Computed values

1. amorphous In-Ga-Zn oxide (In:Ga:Zn = 1:1:2), Zn atom (bonded to 4 O; 3.06 Å from the defect) at interstitial H (charge -1; as a hydroxyl; nearest metals Zn at 2.3 Å, Zn at 2.4 Å, In at 2.5 Å, Zn at 2.8 Å and Zn at 3.1 Å): DFT-r2SCAN (remark: such values missed their lab check; a learned potential made the glass; metals trap two of the electrons, and in HSE06 such forms are almost never as stable as charge +1; the sign means little, as η is near 1) ⁶⁷Zn NQCC (C_Q) 27.5 MHz, electric-field-gradient (EFG) asymmetry η 0.99
2. regular Al–O bond near the interface between amorphous InGaZn4O7 and amorphous Al2O3 on top of it, 1.3 Å into the amorphous Al2O3 from interface 2, total charge 0, reaction: Al-O + H2 → Al-H + H-O: DFT-HSE06 (remark: one path at one site in one model; not checked against measurements) energy of the initial state with respect to the neutral site plus free H2 0.59 eV, ΔE_FS vs. neutral site + H2(g) 2.49 eV